Simulation summary

r2SCAN+rVV10 gives tetragonal La$_4$Te$_7$ in P$\bar{4}$b2 an E$_{form}$ of -1.74 eV per atom. r2SCAN+U predicts that perovskite TbVO$_3$ in Pnma has an E$_{form}$ of -3.31 eV per atom. HSEsol gives rhombohedral CaBi$_2$Te$_4$ in R$\bar{3}$m an E$_{form}$ of -0.69 eV per atom. r2SCAN gives trigonal Ta$_{10}$Al$_6$B in P$\bar{3}$1m an E$_{form}$ of -0.35 eV per atom.